Computed values

## CH<sub>3</sub>CH<sub>2</sub>CHC adsorbate on the Al/Ni-terminated NiAl(110) facet
RPBE//rev-vdW-DF2 results
remark: the same calculation in rev-vdW-DF2 missed its lab check
formation energy (against CH4(g) and H2(g)): 4.85 eV

## clean (100) surface of TiN, (1-ethyl-1,4-cyclohexadiene)(ethylbenzene)ruthenium adsorbed on a full inhibitor layer of butanal (bound by butanal → C4H7O* + ½ H2; 5.6 per nm²), 1.78 nm² cell
r²SCAN+rVV10 results
remark: not checked against measurements; its electronic state is in doubt
molecular adsorption energy (negative if bound): -0.60 eV

## amorphous InGaZn<sub>4</sub>O<sub>7</sub> with an amorphous Al<sub>2</sub>O<sub>3</sub> overlayer, In atom (bonded to 6 O at 2.11 to 2.28 Å; 3.4 Å into the amorphous InGaZn4O7 from the interface) in a stack
r²SCAN ΔSCF on HSE06 geometries results
remark: atoms' shifts narrowly missed their lab check; one small model of the interface
core-level In 3d binding-energy shift (relative to the mean line inside the amorphous InGaZn4O7): -0.67 eV

## Mo(110) (clean surface), MoOCl4 adsorbed on a full inhibitor layer of butylphosphonic acid (bound by BuPO3H2 → PC4H10O3* + ½ H2; 5.9 per nm²), 1.54 nm² cell, gas at 10 Pa
transition-state theory on r²SCAN+rVV10 results
remark: not checked against measurements; each molecule is taken to wait as the bound ion; the adsorbed precursor is ionized, so this holds only at about one per cell; with estimated vibrations
log10 of the equilibrium fractional coverage by the intact molecule, ignoring reactions (400 °C): 0.0